According to DFT-PBEsol, an atomically thin sheet of NaSbSeTe (+1.2% uniaxial strain along the shortest lattice vector) has an in-plane lateral strain of -0.609 %.